First-principles data

- (100) InAuCa surface (Pnma, #62), 10.9 Å thin film: PET-OMAD-S (machine-learned potential) γ_surf 0.80 J/m²
- (11-20) VNb2TaC2 surface (P3m1, #156), 4.6 Å thin film: DFT-r2SCAN γ_surf 3.25 J/m²